Computed values

When MgCdSn2O6 [R3] (+1.5% biaxial strain in the (11-20) plane, other dimensions held) is calculated with DFT-PBE, the calculated E$_g$ (direct) is 1.544 eV.

When LuTaO$_4$ (lutetium tantalate) [P$\bar{4}$m2] (at 9 GPa) is calculated with PBE0@PBE, the calculated E$_g$ (direct) is 5.822 eV.

Measurements on unstrained ZnSe0.5Te0.5 (alloy, F-43m) find a band gap of 2.3 eV. We ran DFT-PBEsol on ordered ZnSe$_{0.5}$Te$_{0.5}$ [R3m] (-1% strain applied along the [0001] axis) and found that its calculated E$_g$ (direct) is 0.543 eV.

We ran HSE06@PBE on SnGeO2 [Cmc21] (at 4 GPa) and found that its calculated E$_g$ (direct) is 2.607 eV.

Experiment gives unstrained SiC (cubic, F-43m) a smallest direct gap of 6.0 eV (300 K). When 4H-silicon carbide [P6$_3$mc] (-1% biaxial strain parallel to (10$\bar{1}$0)) is calculated with GFN1-xTB (tight binding), the calculated E$_g$ (direct) is 3.106 eV.

When Mg2SSe [P-4m2] is calculated with PBE0@PBE, the calculated E$_g$ (direct) is 4.492 eV.

When ordered Mg$_{0.5}$Zn$_{0.5}$Se [P3m1] (-0.8% biaxial strain parallel to (0001)) is calculated with MS2, the calculated E$_g$ (direct) is 2.145 eV.

When KNaSbNbO$_6$ [F$\bar{4}$3m] (ε$_{biax}$ = +3% in the (110) plane, all other strains zero) is calculated with GW (G0W0 from PBE), the calculated E$_g$ (direct) is 2.974 eV.